DFT results

decomposition of adsorbed Ir(CH₂CHCH₂)(CO)₃ to adsorbed Ir(CO)₃ and CH₂CHCH₂ over the iridium (211) surface with 2.2 preadsorbed CH₂CHCH₂ per square nanometer, surface cell area 1.82 nm²; r²SCAN+rVV10//rev-vdW-DF2 (remark: the same calculation in rev-vdW-DF2 missed its lab check on clean surfaces' barriers; it may split as it lands; only an estimate, as no saddle converged); forward barrier E_a,fwd, referenced to the adsorbed reactant 0.47 eV